First-principles data

crystal	symmetry	system	method	result	experiment
ordered AgTa0.5Nb0.5O3	No. 146	-	mBJ	electron band mass 0.75 mₑ	-
ordered Sn0.25Si0.75C	No. 215	uniaxial strain ∥ [111]: +0.8%	DFT (PBEsol)	V/N 11.8 Å³ per atom	-
Al3 As1 N1 P1	No. 156	-	DFT (PBEsol)	V/N 17.6 Å³ per atom	-
cubic SrSnO3	Pm-3m	-	DFT-LDA	ρ 6.492 g/cc; average nearest-neighbor distance 2.177 Å; unit cell dimension a 4.022 Å; average distance from the Sr site to its 12 nearest neighbors 2.844 Å	SrSnO3 (perovskite, Pnma): density = 6.434 g/cm³ (from unit-cell volume)